formula & space group & case & theory & theoretical E$_{gap}$ [eV] \\
\hline
hexagonal zinc zirconium titanium nitride (ZnZr$_2$Ti$_2$N$_3$) & P6$_3$/mmc & spin polarization neglected & DFT-r2SCAN & 0.00 \\